First-principles data

compound & space group & functional & result \\
\hline
Li$_3$YBi$_2$S$_6$ & C2/m & r2SCAN & electron density of states mass 1.0 m_e; effective density of conduction states at 300 K 2.5e+19 per cm³; distance to the next conduction band 0.65 eV; hole mass 0.49 m_e; hole density of states mass 0.68 m_e; effective density of valence states at 300 K 1.4e+19 per cm³ \\
Cs$_4$Ce$_3$NdS$_8$ & R$\bar{3}$m & r²SCAN+rVV10 & electron density of states mass 0.72 m_e; effective density of conduction states at 300 K 1.5e+19 per cm³; distance to the next conduction band of its spin 0.01 eV; distance to the conduction bottom of the other spin 0.08 eV; hole density of states mass 21 m_e; effective density of valence states at 300 K 2.4e+21 per cm³ \\
CaLu2O4 & Pnma & r2SCAN & electron density of states mass 0.85 m_e; effective density of conduction states at 300 K 2e+19 per cm³; distance to the next conduction band 0.38 eV; hole mass 2.7 m_e; hole density of states mass 3.8 m_e; effective density of valence states at 300 K 1.9e+20 per cm³ \\
Sr$_2$CeInS$_5$ & Cmc2$_1$ & r²SCAN+rVV10 & electron density of states mass 0.40 m_e; effective density of conduction states at 300 K 6.2e+18 per cm³; distance to the next conduction band of its spin 0.21 eV; distance to the conduction bottom of the other spin 0.02 eV; hole density of states mass 16 m_e; effective density of valence states at 300 K 1.6e+21 per cm³ \\
Tl$_2$NpTe$_3$ & C2/m & r²SCAN+rVV10 & electron density of states mass 12 m_e; effective density of conduction states at 300 K 1e+21 per cm³; distance to the next conduction band of its spin 0.00 eV; hole mass 0.46 m_e; hole density of states mass 1.1 m_e; effective density of valence states at 300 K 2.7e+19 per cm³ \\
CaZnSnAs2 & Cmc21 & r2SCAN & electron density of states mass 1.7 m_e; effective density of conduction states at 300 K 5.6e+19 per cm³; distance to the next conduction band 0.00 eV; hole mass 0.62 m_e; hole density of states mass 1.1 m_e; effective density of valence states at 300 K 2.7e+19 per cm³ \\
RbZnInAs$_2$ & C2/m & r²SCAN+rVV10 & electron density of states mass 0.29 m_e; effective density of conduction states at 300 K 3.9e+18 per cm³; distance to the next conduction band 0.25 eV; hole mass 0.54 m_e; hole density of states mass 1.6 m_e; effective density of valence states at 300 K 5.2e+19 per cm³ \\
C$_7$H$_{10}$N$_2$O$_2$ & P$\bar{1}$ & r²SCAN+rVV10 & electron density of states mass 5.6 m_e; effective density of conduction states at 300 K 3.3e+20 per cm³; distance to the next conduction band 0.20 eV; hole mass 7.0 m_e; hole density of states mass 8.7 m_e; effective density of valence states at 300 K 6.4e+20 per cm³ \\
Rb3Pm2HoSe6 & C2/m & r²SCAN+rVV10 & electron density of states mass 1.3 m_e; effective density of conduction states at 300 K 3.8e+19 per cm³; distance to the next conduction band 0.31 eV; hole mass 0.74 m_e; hole density of states mass 1.4 m_e; effective density of valence states at 300 K 4.3e+19 per cm³ \\
PaHfMoO$_6$ & P$\bar{3}$1c & r²SCAN+U & electron density of states mass 23 m_e; effective density of conduction states at 300 K 2.8e+21 per cm³; distance to the next conduction band of its spin 0.00 eV; hole mass 4.8 m_e; hole density of states mass 7.4 m_e; effective density of valence states at 300 K 5e+20 per cm³ \\
hexagonal Pm$_2$O$_3$ & - & r2SCAN & electron density of states mass 1.2 m_e; effective density of conduction states at 300 K 3.5e+19 per cm³; distance to the next conduction band 1.52 eV; hole mass 1.7 m_e; hole density of states mass 1.8 m_e; effective density of valence states at 300 K 6.1e+19 per cm³ \\
RbTlTcBr$_6$ & C2/c & r²SCAN+rVV10 & electron density of states mass 11 m_e; effective density of conduction states at 300 K 8.7e+20 per cm³; distance to the next conduction band of its spin 0.00 eV; hole mass 11 m_e; hole density of states mass 8.3 m_e; effective density of valence states at 300 K 6e+20 per cm³ \\
NaAg2PuCl6 & R-3 & r²SCAN+rVV10 & electron density of states mass 16 m_e; effective density of conduction states at 300 K 1.5e+21 per cm³; distance to the next conduction band of its spin 0.00 eV; distance to the conduction bottom of the other spin 1.50 eV; hole density of states mass 21 m_e; effective density of valence states at 300 K 2.4e+21 per cm³ \\
CuHg$_2$BS$_4$ & I$\bar{4}$ & r2SCAN & electron density of states mass 0.12 m_e; effective density of conduction states at 300 K 1e+18 per cm³; distance to the next conduction band 1.47 eV; hole mass 0.91 m_e; hole density of states mass 1.5 m_e; effective density of valence states at 300 K 4.4e+19 per cm³ \\
C$_6$H$_{22}$N$_4$O$_{16}$P$_4$Zn$_4$ & P$\bar{1}$ & r²SCAN+rVV10 & electron density of states mass 0.76 m_e; effective density of conduction states at 300 K 1.7e+19 per cm³; distance to the next conduction band 1.65 eV; hole mass 13 m_e; hole density of states mass 11 m_e; effective density of valence states at 300 K 9.3e+20 per cm³ \\
Sc2(CO3)3 & I213 & r2SCAN & electron density of states mass 19 m_e; effective density of conduction states at 300 K 2.2e+21 per cm³; distance to the next conduction band 0.00 eV; hole mass 23 m_e; hole density of states mass 26 m_e; effective density of valence states at 300 K 3.2e+21 per cm³ \\